Calculated properties

## ScCoAl₂ (Cmcm, No. 63)
DFT (r2SCAN) results
average interband ε₂ between 800 and 2500 nm: 31

## Mn₃Ga₂Al₂ (C2/m, No. 12)
DFT (r2SCAN) results
mean Bader basin volume V_Bader of Mn: 14.1 Å^3
mean Bader basin volume V_Bader of Ga: 16.2 Å^3
mean Bader basin volume V_Bader of Al: 12.0 Å^3

## Rb₃ZrSe₃ (C2/m, No. 12)
hybrid DFT (HSE06) results
calculated minimum direct energy gap: 1.03 eV
calculated Eg^SOC: 0.96 eV

## Tl2BiGaO4 (Pmn21)
r2SCAN+rVV10 results
electron effective mass along a: 0.32 m₀
me*[001]: 0.85 m₀
effective electron mass in the b direction: 2.0 m₀

## ZrCu₂As₂ (P3̄m1, No. 164)
DFT (r2SCAN) results
formation energy from the elements: -0.58 eV per atom

## CeAu4Si2 (Cmmm)
DFT (r2SCAN) results
saturation magnetization: 0.092 T
degree of spin polarisation at the Fermi energy: 9 %

## Mg₂Ni₃Zn (P6₃/mmc, No. 194)
DFT (r2SCAN) results
electronic density of states at the Fermi level N(EF): 0.69 per eV per atom

## HfZrCTe (P63mc)
DFT (r2SCAN) results
average interband ε₂ between 800 and 2500 nm: 30